Computed values

## beta-gallia in #12, vacancy on the O sublattice, threefold (two tetrahedral Ga neighbors) O site, charge +2
hybrid DFT (HSE06) results
remark: a lower structure may have been missed; this charge state may not be the stable one
distance from the vacant site to Ga (the nearest Ga): 2.17 Å
distance from the vacant site to Ga (the 2nd to 3rd nearest Ga): 2.63 Å